Calculated properties

1. the fcc Rh(111) / 3.6 F atoms per nm² / fcc Rh(111) junction, listed from the bottom up, close-packed rows parallel, the two leads aligned: DFT (r2SCAN) (remark: an idealized interface) σ_Bader(F) -2.3 e/nm²
2. fcc Cu(111)/Cu(111) interface with 3 × 10¹⁴ F atoms/cm² between the two sides, sequence from the lowest layer up, close-packed rows parallel, top and bottom leads aligned: DFT (r2SCAN) (remark: an idealized interface) σ_Bader(F) -2.2 e/nm²
3. the C54 TiSi2(001) / 7.7 F atoms per nm² / bcc Mo(110) junction, listed from the bottom up, matched at 4:11 surface cells, strained by up to 2%, each crystal's close-packed rows turned from the last one's by 13°, with a the shortest axis and c the longest: DFT (r2SCAN) (remark: an idealized interface; a lower structure may exist) σ_Bader(F) -6.3 e/nm²
4. junction of two Cu3Au-type Al3Sc(111) electrodes separated by a layer of F with an areal density of 3.5 atoms nm⁻², sequence from the lowest layer up, close-packed rows parallel, top and bottom leads aligned: DFT (r2SCAN) (remark: an idealized interface) σ_Bader(F) -3.2 e/nm²